| compound | symmetry | system | functional | remark | result |
|---|---|---|---|---|---|
| Hf in place of one Ti atom 0.2 Å below the TiN(100) surface | - | - | RPBE on rescaled rev-vdW-DF2 geometries | the same calculation in rev-vdW-DF2 missed its lab check on pure metals | energy to replace one titanium atom with hafnium using the elemental solids as reservoirs -0.26 eV; segregation energy E_seg with respect to the same type of site at a depth of 4.2 Å (negative if this site is favoured) -0.45 eV |
| GaAs (001) (beta2(2x4) reconstruction, otherwise clean) | - | reaction In(CH3)2* → InCH3* + CH3* (decomposition of an adsorbed fragment; the group's CH3 moves to a surface As atom that is bonded to its site, and its In atom bonds to a surface As atom that is two bonds from its site) at a threefold atom at the trench's edge and the dimer atom that it bears (Ga-CH3 and As-In(CH3)2), surface supercell of 2.55 nm² | r2SCAN+rVV10 | other bonds change too; the saddle covers only part of the step; the surface rearranged as it relaxed | d(C–As) at the TS (bond formed) 2.22 angstrom; d(In–As) at the TS (bond formed) 2.81 angstrom; TS bond length of the In–C bond that is cleaved 2.68 angstrom; lower bound on the magnitude of the imaginary frequency at the transition state 136 cm^-1 |
| H-terminated Si(100)-(2×1) (one H per dimer atom) | - | C atom (in C5HCuF6O2; bonded to H and 2 C) of the adsorbed product of the step Si-H* + Cu(hfac)2 → Si-Cu(hfac)* + Hhfac, adsorbed at an areal density of 0.85/nm² | r2SCAN+rVV10 | the product may have lower forms | interatomic distance between bonded C and H atoms 1.08 angstrom; C-C bond length (min) 1.39 angstrom; C-C bond length (max) 1.40 angstrom; vertical offset Δz from the highest non-H atom of the pre-adsorption surface 4.2 angstrom |
| Nb₇B₄C₄ | #71 | crystal structure from r²SCAN, cell edges a, b, c in order of increasing length | r²SCAN | - | ballistic-limit conductance per cross-sectional area, current crossing the (001) plane 0.158 ×10¹⁵ S/m²; ballistic-limit conductance per cross-sectional area, current crossing the (100) plane 0.475 ×10¹⁵ S/m²; ballistic-limit conductance per cross-sectional area, current crossing the (010) plane 0.421 ×10¹⁵ S/m²; ballistic-limit conductance per cross-sectional area, current crossing the (110) plane 0.431 ×10¹⁵ S/m²; ballistic-limit conductance per cross-sectional area, current crossing the (101) plane 0.473 ×10¹⁵ S/m²; ballistic-limit conductance per cross-sectional area, current crossing the (011) plane 0.420 ×10¹⁵ S/m² |
| bare monoclinic HfO2(-111) | - | surface Hf atom (bonded to 6 O, and to F of the adsorbate; 1.1 Å below the adsorbate-free surface's top heavy atom) beside intact adsorbed CHF3, coverage 0.76 per nm² | r2SCAN ΔSCF on r2SCAN+rVV10 geometries | its lab check passed, but had no case like this; its calibration, in a metal, may not carry over; less sure for a transition metal in a compound | Hf 4f7/2 binding energy (referenced to the vacuum level of the adsorbate-free surface, calibrated to one measured line) 21.86 eV |
| OsAl | #221 | isolated [110] nanowire with a diameter of 0.99 nm, made, 24 atoms per unit cell, composition Al₁₂Os₁₂ | r²SCAN | not checked against measurements; partly reconstructed from the ideal cut | energy per atom relative to the bulk crystal at 0 K 0.932 eV/atom; excess energy per unit nominal surface area at 0 K 2.73 J/m^2 |
| reaction Rh(CH2CHCHCH2)(Cp)* → Rh(cyclo[CCHCHCHCH])(CH2CHCHCH2)* + H* on Rh(211) precovered with 7.9 NH per nm² | - | A = 1.78 nm² | r2SCAN+rVV10//rev-vdW-DF2 | the same calculation in rev-vdW-DF2 missed its lab check on clean surfaces' barriers; the slab's lower magnetic state isn't used | activation energy from the adsorbed reactant 0.46 eV; TS energy vs. gas-phase reactant -0.73 eV |
| amorphous In-Ga-Zn oxide (In:Ga:Zn = 2:3:1) | - | In atom (bonded to 4 O and 2 H; to 6 O without the defect; 1.91 Å from the defect) at an O vacancy holding two H (charge 0; as two H on metals; the missing O was bonded to 1 In and 2 Ga; nearest metals Ga at 2.0 Å, In at 2.1 Å, Ga at 2.5 Å, In at 3.0 Å and Ga at 3.4 Å) | r²SCAN | not checked against measurements; a learned potential made the glass; with the core hole its sign may differ | initial-state contribution to the In 1s binding energy shift from the average over In atoms in the defect-free film 0.66 eV; defect-induced initial-state shift in the In 1s binding energy of the same atom 0.48 eV |
| CuAl2 | I4/mcm | free-standing 3.11 nm thick (110) film, 29 atomic layers, both faces Al-terminated and cut 1.35 Å above the next Al layer, with 4.9 N atoms/nm² adsorbed in an ordered layer on the top face, 300 K, current along [001], by projection on atomic spheres | r²SCAN | - | relative surface-state contribution to the ballistic conductance (states with over 75% weight within 5 Å of the surface) 1 % |
| O₃ adsorbed on GaN(0001) with 3/4 ML Cl (three Cl per four top Ga atoms) | - | adsorbed without dissociation, 0.95/nm² | HSE06-D3//r2SCAN+rVV10 | not checked against measurements; distant slab atoms move, so it may depend on the cell's size; the slab has an unscreened polarization field; at best metastable, as a reacted form is lower in r2SCAN+rVV10 | E_slab+ads − E_slab − E_ads,free 0.12 eV |
| Mo at the Σ9 (114)[1-10] symmetric tilt grain boundary in fcc Ir | - | one solute atom per 1.25 nm² | GGA-PBEsol | only its sign in r2SCAN was checked against measurements; the parted cell's thin grains changed as it relaxed | Rice-Wang embrittlement energy per solute atom, signed negative for embrittlers and positive for cohesion enhancers, solute not redistributed after cleavage 0.75 eV |
| Al(C2H5)3 adsorbed on Al-terminated Al3Ta(110) precovered with 5.0 I per nm² | - | 1.4 nm² cell | optB88-vdW//rev-vdW-DF2 | the same calculation in rev-vdW-DF2 missed its lab check on clean surfaces; an adsorbed state may be short-lived | chemisorption or physisorption energy (negative if bound) -0.83 eV |
| gold at the Σ5 (001) twist grain boundary in body-centered cubic molybdenum | - | 1 solute atom per 0.99 nm² | GGA-PBEsol | only its sign in r2SCAN was checked against measurements | Rice-Wang ΔW_sep per solute, most favorable free-surface site on either side of the fracture (< 0 embrittling) -1.42 eV |
| initially bare Si₀.₅Ge₀.₅(100)-p(2×2) with buckled dimers after adsorption of 9.8 Cl per nm² | - | removal of one surface atom as SiCl4(g), cell area 1.23 nm² | r2SCAN+rVV10 | not checked against measurements; a rebuilt layer, which a real surface needn't reach; an upper bound; one random arrangement of the alloy | ΔE_rem (minimum over sites found, any ligands supplied by the surface) 1.33 eV |
| Ru(acac)2(CO)₂* → Ru(CH₃C(O)CHC(CH₂)O)(acac)(CO)₂* + H* on Ru(101̄5) with 5.9 NH nm⁻² preadsorbed | - | 1.69 nm² cell, acac: acetylacetonate | r2SCAN+rVV10//rev-vdW-DF2 | the same calculation in rev-vdW-DF2 missed its lab check on clean surfaces' barriers; the search may have missed a lower arrangement of the layer; it binds differently on the clean surface | difference in gas-referenced transition-state energy between the covered and clean surfaces (covered − clean) 1.89 eV |
| clean Co(0001) | - | C atom (bonded to 3 H and C; 3.8 Å above the adsorbate-free surface's top heavy atom) of intact adsorbed AlEt3, adsorbed at an areal density of 1.19/nm² | RPBE ΔSCF on r2SCAN+rVV10 geometries | its lab check passed, but had no case like this; partly dissociated, with a bond stretched by over 18%; at best metastable, as a reacted form is lower; the hole is probably overscreened in this small cell | C 1s binding energy (referenced to the Fermi level, calibrated to one measured line) 284.48 eV |
| gallium zinc oxide (amorphous, 1 Ga per 5 Zn) | - | Ga atom (bonded to 4 O; 3.04 Å from the defect) at an O vacancy holding one H (charge -1; as H on metal; the missing O was bonded to 4 Zn; nearest metals Zn at 1.6 Å, Zn at 1.8 Å, Zn at 1.8 Å, Zn at 2.5 Å and Zn at 3.4 Å) | r²SCAN | not checked against measurements; a learned potential made the glass; metals trap two of the electrons, and in HSE06 such forms are almost never as stable as charge +1; without the cell's charged background, about 0.2 eV higher per unit of positive charge; with the core hole its sign may differ | initial-state contribution to the Ga 1s binding energy shift from the average over Ga atoms in the defect-free film 0.09 eV; defect-induced initial-state shift in the Ga 1s binding energy of the same atom 0.01 eV |
| InP | P63mc | wurtzite structure, in tension along [0001], other stresses relaxed | r²SCAN | - | E_strain at tensile strain ε = 15% 176.7 meV per atom; E_strain at tensile strain ε = 16% 197.2 meV per atom; E_strain at tensile strain ε = 17.5% 225.4 meV per atom; E_strain at tensile strain ε = 20% 271.8 meV per atom |
| missing oxygen atom in amorphous In-Ga-Mg oxide with In, Ga and Mg in the atomic ratio 1:1:1 | - | - | HISS | a learned potential made the glass; not checked against measurements | site-to-site spread (SD) of the lowest single-jump vacancy barrier, q = +2 0.37 eV |
| the reaction SiH2Cl2* → SiH2Cl* + Cl* on Si-terminated CoSi2(111) precovered with 3.4 (EtCp) per nm² | - | 1.49 nm² cell | harmonic transition-state theory on r2SCAN+rVV10//rev-vdW-DF2 | the same calculation in rev-vdW-DF2 missed its lab check on clean surfaces' barriers; the layer rearranges into a lower form than its reference; the layer has a lower arrangement that the search missed; only an estimate, as no saddle converged | log10 of the reverse rate coefficient in s⁻¹ per surface site at 300 °C, for unit coverages of the reacting species 0.1 |
| HCl adsorbed on O-precovered (13.7 nm⁻²) Si-terminated NbSi₂(101̄2) | - | A = 1.53 nm² | rev-vdW-DF2 | the surface itself rearranges; the layer rearranges into a lower form than its reference; an adsorbed state may be short-lived; only a state on top of the layer, and a chemisorbed one may have been missed; may include a further rebuilding of the surface | Bader net charge Q_ads -0.01 e; ΔΦ_ads 0.19 eV; highest harmonic wavenumber of the adsorbate 2712 cm^-1 |
| a-In₂O₃ | - | reaction In-O + H2 → In-H + H-O of one molecule with one In-O bond, for one 2.11 Å bond chosen for a low-energy transition state, attacked In bonded to 5 O, leaving O bonded to 4 In at 105°, 109° and 121° to that bond | PBE0-D3(BJ) on r2SCAN+rVV10 geometries | a learned potential made the glass; reducing the cations instead may be far more favourable; the molecule falls apart with no barrier; the attacked bond doesn't fully break | theoretical cell bandgap at the Γ point after the reaction 2.92 eV |
| the second intermediate in the aqueous cleavage of the In-O bond of [In(OH)3-OSi(OH)3]⁻ (a cluster model of a silicate of In) by H2O2 (keeping its O-O bond) | - | 3 further explicit waters, etchant at 1 mol/L, a path on which the metal first binds the new group; at this point: with the bond whole and a new group other than water on the metal | ωB97M-V/SMD//B3LYP-D4 | - | bond order (Wiberg) of the In–O linkage to the departing fragment 0.18 |
| corundum (Al₂O₃) | - | Al-site Hg, charge +2, spin 1/2, about C1 symmetry, nucleus: O with 3 Al at 1.87 to 2.04 Å and 1 Hg at 2.18 Å, with the most spin | HSE | - | ¹⁷O HFC principal value Aii (lowest in magnitude) 13.9 MHz; ¹⁷O principal hyperfine coupling constant (middle by magnitude) 14.3 MHz; ¹⁷O A-tensor eigenvalue of largest magnitude -152 MHz; core correction A1c to the ¹⁷O Fermi-contact hyperfine coupling 47.1 MHz |
| alpha-quartz SiO₂ | #154 | Si-site Ga complexed with Si-site As, charge +1, spin 1/2, about C1 symmetry, nucleus: O with 2 Si at 1.59 to 1.63 Å, 2.55 Å from the atom with the most spin | PBEsol on HSE06 geometries | HSE06, which gave the structure, may spread the hole too far | ¹⁷O isotropic hyperfine coupling constant -5.38 MHz; electron–nuclear dipolar coupling constant T for ¹⁷O (A∥ = A_iso + 2T) -13.1 MHz; e²qQ/h for ¹⁷O -4.40 MHz; net spin within the atom's Voronoi cell 0.079 electrons |
| Ba/W co-substituted HfO₂ (monoclinic, P21/c) with cation fractions of 3.12% and 3.12%, respectively | - | σ = 0, single SQS configuration, Hf₃₀BaWO₆₄ | HSE06 on r2SCAN+rVV10 geometries | not checked against measurements | theoretical energy band gap (counting any defect levels) 3.35 eV |
| Ca-doped polar orthorhombic Hf₀.₅Zr₀.₅O₂ (Pca2₁) with Ca on 6.25% of cation sites and charge-compensating vacancies on 3.12% of O sites | - | (111)-oriented film at +2% epitaxial strain, biaxial, one Hf₁₅Zr₁₅Ca₂O₆₂ special quasirandom structure, uniform switching through the t-phase | HSE06 on r2SCAN+rVV10 geometries | not checked against measurements; the tetragonal structure is distorted; the reversed state isn't stable | kinetic barrier to reach the tetragonal polymorph 6.0 meV per formula unit |
| the aqueous cleavage of the Si-Si bond of Si(OH)3-Si(GeH3)3 (a cluster model of SiGe) by HF2⁻ | - | 3 further explicit waters, etchant at 1 mol/L, associative path | r2SCAN-D4/SMD//B3LYP-D4 | this method missed its lab check; the change with temperature is unreliable | log10(k_Eyring/s⁻¹) per bond at 80 °C with 1 mol/L etchant 4.2 |
| Na at the Cu Σ3 (111)[11̄0] symmetric tilt GB (fcc) | - | solute swapped for a Cu atom 2.1 Å from the plane of the boundary, one per 0.66 nm² of boundary area | r²SCAN | this method missed its lab check | impurity segregation energy with respect to the substitutional position in bulk Cu (negative = attractive) 0.01 eV |
| gaseous Mo(EtCp)2 | - | - | ωB97M-V//ωB97X-D3(BJ) | the singlet is spin-contaminated, so the true gap may be twice this | S–T gap (E_singlet − E_triplet) 29.4 kJ/mol |
| lone Pt adatom on 3% biaxially compressed Au(111) | - | - | r2SCAN+rVV10 | - | shortest adatom–Au bond length at the saddle point of the hop with the lowest activation energy 2.59 angstrom; transition-state height above the clean surface's topmost atom, for the lowest-barrier hop 1.89 angstrom; Bader charge at the saddle point for the most favorable hop -0.13 e; unsigned Hirshfeld spin moment of the adatom in the transition state for the easiest hop 0.00 μ_B |
| InGaZnO₄ | #10 | In vacancy complexed with Zn-site Al, cation-ordered structure, In site coordinated by 6 O, average distance 2.19 Å, total magnetic moment 1 μB for q = +1 and 2 μB for q = 0, metastable configuration for q = +1 | HISS | the same atoms are lower as another defect; may be a broken-symmetry spin state; one charge is never the lowest (negative U); the spin is unsure; such values missed their lab check | E(q = +1, Req of q = 0) − E(q = +1, Req of q = +1) 1.46 eV; Huang–Rhys factor S for relaxation in charge state +1 from the geometry of charge state 0 48; 1D effective phonon energy ħΩ, charge +1, +1/0 CCD 27 meV; E(q = 0, Req of q = +1) − E(q = 0, Req of q = 0) 1.54 eV; Huang–Rhys factor S for relaxation in charge state 0 from the geometry of charge state +1 44; 1D effective phonon energy ħΩ, charge 0, +1/0 CCD 32 meV |